## cubic Si3As4 (space group #215), (100) face
band alignment (HSE06, as a correction to r2SCAN+rVV10) results
minimum band offset relative to silicon (HSE06): -0.21 eV
VBO relative to Si (HSE06, lowest-energy facet, positive for a VBM below that of Si): -0.21 eV
HSE06 conduction band offset at the most stable surface relative to Si: -0.03 eV

## perovskite HoVO3, (121) face
band alignment (HSE06, as a correction to r2SCAN+rVV10) results
remark: 4f levels left out
minimum band offset relative to silicon (HSE06): -0.24 eV
VBO relative to Si (HSE06, lowest-energy facet, positive for a VBM below that of Si): -0.24 eV
HSE06 conduction band offset at the most stable surface relative to Si: 1.47 eV

## orthorhombic holmium chromite (space group #62), (121) face
band alignment (HSE06, as a correction to r2SCAN+rVV10) results
remark: about 0.3 eV less on a face of like energy; 4f levels left out
minimum band offset relative to silicon (HSE06): 1.30 eV
VBO relative to Si (HSE06, lowest-energy facet, positive for a VBM below that of Si): 1.30 eV

## wolframite-type scandium niobate, (010) face
band alignment (HSE06, as a correction to r2SCAN+rVV10) results
minimum band offset relative to silicon (HSE06): 1.39 eV
VBO relative to Si (HSE06, lowest-energy facet, positive for a VBM below that of Si): 2.61 eV
HSE06 conduction band offset at the most stable surface relative to Si: 1.39 eV

## HoVO4 (space group I41/amd), (100) surface
band alignment (HSE06, as a correction to r2SCAN+rVV10) results
remark: 4f levels left out
minimum band offset relative to silicon (HSE06): 0.08 eV
VBO relative to Si (HSE06, lowest-energy facet, positive for a VBM below that of Si): 3.27 eV
HSE06 conduction band offset at the most stable surface relative to Si: 0.08 eV

## tetragonal MgCdZn2S4 (space group #121), (110) face
band alignment (HSE06, as a correction to r2SCAN+rVV10) results
remark: from the mean of two faces 0.5 eV apart
minimum band offset relative to silicon (HSE06): 0.74 eV
VBO relative to Si (HSE06, lowest-energy facet, positive for a VBM below that of Si): 1.38 eV
HSE06 conduction band offset at the most stable surface relative to Si: 0.74 eV